Computed values

Formula & Space group & Case & Theory & Frequency at 50% cumulative lattice thermal conductivity [1/cm] & Frequency at 90% cumulative lattice thermal conductivity [1/cm] \\
\hline
triclinic YPSe$_3$S & No. 2 & at 300 K & r2SCAN+rVV10 & 29 & 139 \\
BaB2Se6 & Cmce & at 300 K & r2SCAN & 42 & 165 \\